Calculated properties

ZnPt [Pm-3m] by DFT-PBEsol (remark: without LO-TO splitting) => highest phonon wavenumber at q = 0 (without LO–TO splitting) 190 cm-1
triclinic Cd2SnPbPAs3 [P1] by DFT-PBEsol (remark: without LO-TO splitting) => highest phonon wavenumber at q = 0 (without LO–TO splitting) 306 cm-1
trigonal B3PAsSb [P3m1] by PET-MAD-S 1.6 (machine-learned potential) (remark: without LO-TO splitting) => highest phonon wavenumber at q = 0 (without LO–TO splitting) 790 cm-1
orthorhombic MgGe2O5 [Cmcm] by DFT-PBEsol (remark: without LO-TO splitting) => highest phonon wavenumber at q = 0 (without LO–TO splitting) 838 cm-1
cubic spinel cadmium indate by PBE0 (remark: without LO-TO splitting) => highest phonon wavenumber at q = 0 (without LO–TO splitting) 612 cm-1
cubic Ba3MgO [Pm-3m], (001)-plane biaxial strain: -2% by DFT (LDA) (remark: without LO-TO splitting) => highest phonon wavenumber at q = 0 (without LO–TO splitting) 192 cm-1
cubic Fe7Pd [Im-3m] by HSEsol (remark: without LO-TO splitting) => highest phonon wavenumber at q = 0 (without LO–TO splitting) 291 cm-1
NbNi2 [P6/mmm] by MACE-MPA-0 (machine-learned potential) (remark: without LO-TO splitting) => highest phonon wavenumber at q = 0 (without LO–TO splitting) 236 cm-1
tetragonal TiNbO4 [I-4m2], +1% uniaxial deformation along [001] by DFT-PBEsol (remark: without LO-TO splitting) => highest phonon wavenumber at q = 0 (without LO–TO splitting) 608 cm-1
VW2NbC4 [Cmmm] by PET-MAD-S 1.6 (machine-learned potential) (remark: without LO-TO splitting) => highest phonon wavenumber at q = 0 (without LO–TO splitting) 701 cm-1
tetragonal As2O2Se [I4/mmm] by DFT-r2SCAN (remark: without LO-TO splitting) => highest phonon wavenumber at q = 0 (without LO–TO splitting) 444 cm-1
tetragonal ordered LiGa0.5Al0.5Se2 [I-42m] by PBEsol+D3(BJ) (remark: without LO-TO splitting) => highest phonon wavenumber at q = 0 (without LO–TO splitting) 431 cm-1